Simulation summary

compound	symmetry	case	functional	result
Co₆PtPd	P4/mmm	-	EAM (force field)	Hill shear modulus 57.38 GPa; Young's modulus E in the Hill approximation 156.1 GPa; elastic modulus C11 224.9 GPa; elastic modulus C12 167.1 GPa; elastic modulus C13 166.5 GPa; elastic modulus C33 225.9 GPa
In₃Cu₅O₄	Cm	at 3 GPa	r2SCAN	longest center-to-vertex distance in the Cu coordination polyhedron 1.873 Å; volume change -3.709 %